First-principles data

Q: What does r2SCAN give for TiSrN2 in P4/nmm, tetragonal?
A: The r2SCAN electronic dielectric constant is 7.28.

Q: What does r2SCAN give for ε-gallium monotelluride in P-6m2, hexagonal?
A: The r2SCAN electronic dielectric constant is 7.94.
In experiments on GaTe (C2/m), the electronic permittivity is 6.2.

Q: What does r2SCAN give for Na6ScTa3Si6O24 in P1?
A: The r2SCAN electronic dielectric constant is 3.03.

Task: estimate the r2SCAN result for BaZnAsH in P4/nmm.
Answer: r2SCAN electronic dielectric constant 8.17

Task: estimate the r2SCAN result for MgAg2GeO4 in Pc, monoclinic.
Answer: r2SCAN electronic dielectric constant 4.06

Q: What does r2SCAN give for B1 calcium polonide?
A: The r2SCAN electronic dielectric constant is 6.80.

Q: What does r2SCAN give for Pb2K2O3 in I2_13, cubic?
A: The r2SCAN electronic dielectric constant is 4.68.

Task: estimate the r2SCAN result for rubidium tetrafluoroaluminate in P4/mbm, tetragonal.
Answer: r2SCAN electronic dielectric constant 2.04

Task: estimate the r2SCAN result for ZnAg2SiSeS3 in Cm, monoclinic.
Answer: r2SCAN electronic dielectric constant 6.22

Q: What does r2SCAN give for chalcopyrite silver aluminum disulfide?
A: The r2SCAN electronic dielectric constant is 5.26.

Task: estimate the r2SCAN result for Zn2TeSe in P-4m2.
Answer: r2SCAN electronic dielectric constant 7.18

Task: estimate the r2SCAN result for CaAl2P2 in P63/mmc.
Answer: r2SCAN electronic dielectric constant 9.14

Q: What does r2SCAN give for Zn3K2Se4 in Ibam, orthorhombic?
A: The r2SCAN electronic dielectric constant is 4.74.

Q: What does r2SCAN give for SnMg2SiAs4 in I-4, tetragonal?
A: The r2SCAN electronic dielectric constant is 9.23.

Q: What does r2SCAN give for CdBiO2Cl in P2_1/m, monoclinic?
A: The r2SCAN electronic dielectric constant is 4.43.

Task: estimate the r2SCAN result for InCu2BS4 in I-4, tetragonal.
Answer: r2SCAN electronic dielectric constant 7.72

Task: estimate the r2SCAN result for silver indium disulfide in Pna2_1, orthorhombic.
Answer: r2SCAN electronic dielectric constant 6.42

Task: estimate the r2SCAN result for beta-NaFeO2-type zinc germanium dinitride.
Answer: r2SCAN electronic dielectric constant 5.52

Q: What does r2SCAN give for YSbSe3 in Pnma, orthorhombic?
A: The r2SCAN electronic dielectric constant is 10.86.

Q: What does r2SCAN give for ilmenite-type MgGeO3 in R-3?
A: The r2SCAN electronic dielectric constant is 3.37.

Task: estimate the r2SCAN result for MgCdSn2P4 in I-4.
Answer: r2SCAN electronic dielectric constant 9.22

Q: What does r2SCAN give for wurtzite gallium monoarsenide in P6_3mc, hexagonal?
A: The r2SCAN electronic dielectric constant is 10.93.
Experimentally, GaAs (F-43m) has an electronic permittivity of 10.9 (used at 9-11 um).

Task: estimate the r2SCAN result for HgAg2GeSe4 in I-4, tetragonal.
Answer: r2SCAN electronic dielectric constant 10.94

Q: What does r2SCAN give for Cu4SO4Te in P2_13, cubic?
A: The r2SCAN electronic dielectric constant is 7.83.

Q: What does r2SCAN give for PbZrO4 in I41/a?
A: The r2SCAN electronic dielectric constant is 6.04.

Task: estimate the r2SCAN result for double perovskite NbScBa2O6 in Fm-3m, cubic.
Answer: r2SCAN electronic dielectric constant 4.76

Q: What does r2SCAN give for CuDyBaTe3 in Cmcm, orthorhombic?
A: The r2SCAN electronic dielectric constant is 8.03.

Task: estimate the r2SCAN result for BeCu2SiS4 in I-42m, tetragonal.
Answer: r2SCAN electronic dielectric constant 6.58

Task: estimate the r2SCAN result for Sr2Ti3O8 in C2/m.
Answer: r2SCAN electronic dielectric constant 5.32

Task: estimate the r2SCAN result for CdS2O3·2H2O in P2_1/c, monoclinic.
Answer: r2SCAN electronic dielectric constant 3.01

Q: What does r2SCAN give for Li2Ga7 in Cm?
A: The r2SCAN electronic dielectric constant is 25.61.

Q: What does r2SCAN give for ZnSiAsP in Cc, monoclinic?
A: The r2SCAN electronic dielectric constant is 10.21.